{"formula": "clean Ru(0001) surface", "case": "reaction TaCl5 → TaCl4* + Cl*, 1.01 nm² cell, gas at 10 Pa", "xc": "transition-state theory on rev-vdW-DF2//r2SCAN+rVV10", "remark": "this method missed its lab check on sticking probabilities", "log10 of the net rate per site in s⁻¹ at 150 °C, for this reaction in the absence of competing ones": 4.1, "log10 of the net rate per site in s⁻¹ at 250 °C, for this reaction in the absence of competing ones": 4.1, "log10 of the net rate per site in s⁻¹ at 350 °C, for this reaction in the absence of competing ones": 4.0, "log10 of the net rate per site in s⁻¹ at 450 °C, for this reaction in the absence of competing ones": 3.9}
{"formula": "ThCr2Si2-type Ir₂LaSi₂", "case": "r2SCAN structure", "xc": "PBEsol + Boltzmann transport with a constant mean free path", "remark": "the same calculation in r2SCAN missed its lab check; so anisotropic that a polycrystal's value can lie far from the mean", "nH(295 K) from the magnitude of the mean Hall coefficient [×10²² cm⁻³]": 2.72, "μH(295 K) per nm of mean free path [cm² V⁻¹ s⁻¹]": 1.25}
{"formula": "interstitial O in amorphous In-Ga-Zn oxide (In:Ga:Zn = 1:4:1)", "case": "at a site where it rests at charge 0 as a peroxide ion, with O bonded to Ga at 1.89 Å, In at 2.11 Å, and O bonded to Ga at 1.94 Å, Zn at 2.10 Å", "xc": "DD-PBE0", "remark": "a learned potential made the glass; not checked against measurements, and a related check on crystals missed; a single hole may be bound too weakly; one site in one model", "acceptor level (0/-1) below Ec [eV]": 1.67, "double acceptor level (-1/-2) below Ec [eV]": 1.92, "acceptor level (0/-1) above Ev [eV]": 2.46, "double acceptor level (-1/-2) above Ev [eV]": 2.21}
{"formula": "N at the Σ11 (332)[11̄0] STGB in bcc Mo", "case": "one solute atom per 0.93 nm²", "xc": "DFT-r2SCAN", "remark": "not checked against measurements", "ΔEFS, interstitial solute from bulk Mo to the cleaved surface, solute not relocated after cleavage (negative if bound) [eV]": -2.15}
{"formula": "the aqueous cleavage of the Si-Ge bond of SiH(GeH3)(SiH3)-GeH3 (a cluster model of SiGe) by HF", "case": "3 further explicit waters, etchant at 1 mol/L, an alternative to the lowest path found, associative path", "xc": "PBE0-D3(BJ)/SMD//B3LYP-D4", "remark": "this method missed its lab check; ωB97M-V's barriers for Ge and SiGe are far above those from measured etch rates", "Δ‡G at 25 °C (greatest increase from the reactants or any preceding local minimum) [kJ mol⁻¹]": 111.3}
{"formula": "Nb on Mo's site beside O on S's site in free-standing monolayer 2H-MoS2", "xc": "DFT-HSE06", "remark": "such values missed their lab check", "donor level (+1/0) above Ev [eV]": -0.21, "donor level (+1/0) below Ec [eV]": 2.43, "ε(+1/0) − E_vac [eV]": -6.58, "acceptor level (0/-1) above Ev [eV]": 0.77, "acceptor level (0/-1) below Ec [eV]": 1.45, "ε(0/-1) − E_vac [eV]": -5.60}
{"formula": "the gas-phase dissociation NbOBr3 → NbOBr2 + Br", "xc": "PBE0-D3(BJ)//ωB97X-D3(BJ)", "remark": "not checked against measurements", "bond dissociation energy D_0 [eV]": 3.81}
{"formula": "orthorhombic HfSi₂", "sg": "Cmcm", "case": "off-center N on Si's site, the 4c Si site whose nearest neighbor is Si at 2.39 Å", "xc": "RPBE", "remark": "not checked against measurements", "relative formation energy of N (most stable site = 0) under extreme Hf-rich conditions, at which a native defect forms at no energy cost [eV]": 0.00, "relative formation energy of N (most stable site = 0) under extreme Si-rich conditions, at which a native defect forms at no energy cost [eV]": 1.07, "formation energy above that of the most favorable N site, for chemical potentials at the middle of their allowed range [eV]": 0.04}